Computed values

Task: estimate the harmonic transition-state theory on r2SCAN+rVV10//rev-vdW-DF2 result for the reaction CCHCHCHC* → CHCHCHC* + C* on Rh(111) precovered with 4.0 N per nm² (1.01 nm² cell) (remark: the same calculation in rev-vdW-DF2 missed its lab check on clean surfaces' barriers; the slab's lower magnetic state isn't used).
Answer: log10 of the rate constant of the forward reaction in s⁻¹ at 200 °C -5.2, log10 of the rate constant of the forward reaction in s⁻¹ at 300 °C -2.1 and log10 of the rate constant of the forward reaction in s⁻¹ at 400 °C 0.1

Task: estimate the harmonic transition-state theory on optB88-vdW//rev-vdW-DF2 result for H elimination from cyclo[CH2CHCHCHCHCH]* to give C6H6* and H* on the (10-15) facet of Ru (remark: the same calculation in rev-vdW-DF2 missed its lab check on barriers).
Answer: log10 of the rate constant of the forward reaction in s⁻¹ at 200 °C 9.5, log10 of the rate constant of the forward reaction in s⁻¹ at 300 °C 10.0, log10 of the rate constant of the forward reaction in s⁻¹ at 400 °C 10.5 and common logarithm of the rate constant of the back reaction in s⁻¹ per site, at 300 °C and unit coverages 4.3

Task: estimate the harmonic transition-state theory on r2SCAN+rVV10//rev-vdW-DF2 result for the Mo(110) surface reaction step MoOF4(s) + BH2(s) → MoOF3(s) + BH2F(s), with (s) denoting an adsorbed surface species (remark: the same calculation in rev-vdW-DF2 missed its lab check on barriers).
Answer: log10 of the forward rate coefficient in s⁻¹ per surface site at 200 °C, for unit coverages of the reactants 1.5, log10 of the forward rate coefficient in s⁻¹ per surface site at 300 °C, for unit coverages of the reactants 3.5, log10 of the forward rate coefficient in s⁻¹ per surface site at 400 °C, for unit coverages of the reactants 4.9 and common logarithm of the rate constant of the back reaction in s⁻¹ per site, at 300 °C and unit coverages 2.4

Q: What does harmonic transition-state theory on r2SCAN+rVV10//rev-vdW-DF2 give for the reaction Ir(EtCp)(CO)* → Ir(EtCp)* + CO* on Ir(111) (remark: the same calculation in rev-vdW-DF2 missed its lab check on barriers)?
A: The log10 of the rate constant of the forward reaction in s⁻¹ at 200 °C is 12.3, the log10 of the rate constant of the forward reaction in s⁻¹ at 300 °C is 12.3, the log10 of the rate constant of the forward reaction in s⁻¹ at 400 °C is 12.4 and the common logarithm of the rate constant of the back reaction in s⁻¹ per site, at 300 °C and unit coverages is 8.8.